At the rVV10 level, Al₂Se₅ [No. 12] (uniaxial strain ∥ [010]: -1%) shows an energy relative to the unstrained cell of 0.658 meV/atom and a uniaxial stress, positive in tension of -0.825 GPa.